Computed values

Crystal; Space group; Case; Method; Remark; Result
LaYSeS; R3m; -; MS2; -; atomic volume 24 Å3/atom
Cd3BiClI2; Pm; -; AM05+SOC; -; computed band gap 0.0 eV
MgTiCuZn; F-43m; -; PBEsol; -; "lowest ω_opt(Γ) (< 0 if imaginary) 128.5 cm^-1; λ 0.283; electron mean free path λ (300 K) 6.547 nm"
ordered W0.75Mo0.25Se2; P-6m2; +1.2% biaxial strain in the (0001) plane; GFN1-xTB (tight binding); doubtful: it relaxed to a cell whose proportions differ from the given one's by over 8%; atomic volume 19 Å3/atom
Y2RuAgC; P4/mmm; -; r²SCAN; without LO-TO splitting; maximum zone-center phonon frequency (no LO-TO splitting) 709 cm^-1
CsZnBiF6; P312; -1.5% biaxial strain in the (10-10) plane; r²SCAN+D4; -; "energy relative to the unstrained structure 0.618 meV atom⁻¹; avg. in-plane stress (+ = tension) -0.326 GPa"
Sc2PdAg; Immm; -; PBEsol; -; computed band gap 0.0 eV
cadmium telluride; -; +3% shear strain between [001] and [110]; PET-OMat-S (machine-learned potential); -; lowest ω_opt(Γ) (< 0 if imaginary) 128.7 cm^-1